Computed values

Formula; Space group; Case; Method; Remark; Surface energy γ [J/m^2]
Ag15 Ga16 K1 S8 Se24; P1; (1 0 1) surface plane; r2SCAN meta-GGA; perhaps lowered by a distortion; 0.5
C4 Hf1 Nb5; C2/m; (1 1 -1) surface plane; r2SCAN meta-GGA; -; 2.6
N3 Pr2 Si1; Cmce; (0 2 1) surface plane; r2SCAN meta-GGA; -; 1.0
Ba1 Ga1 N1; Cmcm; (1 1 0) surface plane; r2SCAN meta-GGA; -; 0.6
Ag1 Ga1 Mg1 Te3; I-42d; (1 0 3) surface plane; r2SCAN meta-GGA; -; 0.3
HfO2; P42/nmc; (001) surface; r2SCAN meta-GGA; -; 1.4
Ir3 Mn1; P63/mmc; (10-10) surface plane; r2SCAN meta-GGA; -; 2.4
La2Al2Sn; P4/mbm; (211) surface; r2SCAN meta-GGA; -; 0.9
C1 N2 Ti6; P42/mnm; (1 1 0) surface plane; r2SCAN meta-GGA; -; 2.7
O1 Zr4; R-3; (2-1-16) surface plane; DFT (PBEsol); -; 1.9
Al1 N2 Y3; P63/mmc; (10-11) surface plane; r2SCAN+rVV10; -; 1.4
ordered Tl3Hg0.875Cd0.125Br5; I-4m2; (1 0 1) surface plane; r2SCAN meta-GGA; -; 0.1